First-principles data

* La2GaN3 [C2/c, No. 15]: r²SCAN elastic constant C44 75.8 GPa, elastic constant C55 82.0 GPa, elastic constant C66 37.3 GPa, elastic constant C15 -18.5 GPa, elastic constant C25 -8.2 GPa, elastic constant C35 1.3 GPa
* C18H26CuN4O8S2 [P-1, No. 2]: r2SCAN+rVV10 elastic constant C44 12.1 GPa, elastic constant C55 9.2 GPa, elastic constant C66 4.7 GPa, elastic constant C14 -2.3 GPa, elastic constant C15 0.3 GPa, elastic constant C16 0.0 GPa